HfSn3Se8 (R-3m), P substituting for Se (next to 3 Sn), 1 in 16 | DFT (PBEsol) (remark: doubtful) | density of states within about 0.4 eV of the Fermi level: 0.303 states/eV per atom
SnPb2SiCGe3 (Amm2) | DFT (PBEsol) | density of states within about 0.4 eV of the Fermi level: 0.188 states/eV per atom | energy of mixing from SnSi3CGe3 and SnPb3CGe3 in the Amm2 structure: 11.26 meV/atom
Pt2GeSi (Pmc21) | DFT (PBE) | density of states within about 0.4 eV of the Fermi level: 0.260 states/eV per atom
TiMo2Si6 (C222), neutral boron interstitial defect, 36-atom cell | DFT (PBE) | density of states within about 0.4 eV of the Fermi level: 0.330 states/eV per atom
Li2Ga (Cmcm) | vdW-DF2 | density of states within about 0.4 eV of the Fermi level: 0.249 states/eV per atom
TaWSSe3 (P3m1) | optB88-vdW | density of states within about 0.4 eV of the Fermi level: 0.355 states/eV per atom
Hf3ZrCN3 (R3m) | DFT (PBEsol) | density of states within about 0.4 eV of the Fermi level: 0.271 states/eV per atom
Sn3Ge5 (R3m), neutral tin vacancy (site 1 of 3), 32-atom cell | DFT (PBEsol) | density of states within about 0.4 eV of the Fermi level: 0.250 states/eV per atom
HfTi2N3 (C2/c) | DFT (PBEsol) | density of states within about 0.4 eV of the Fermi level: 0.402 states/eV per atom
TiW3Al2C2 (P3m1), Ta substituting for W (site 2 of 3), 1 in 12 | r2SCAN meta-GGA | density of states within about 0.4 eV of the Fermi level: 0.427 states/eV per atom
rutile-type IrO2, neutral nitrogen interstitial defect, 24-atom cell | DFT (PBEsol) | density of states within about 0.4 eV of the Fermi level: 0.439 states/eV per atom
CSi9 (I-4m2), magnesium on the silicon site (site 1 of 5), 1 in 45 | DFT (PBE) (remark: doubtful: the average over energy may be far from the value at the Fermi level itself, and can even change the other way) | density of states within about 0.4 eV of the Fermi level: 0.087 states/eV per atom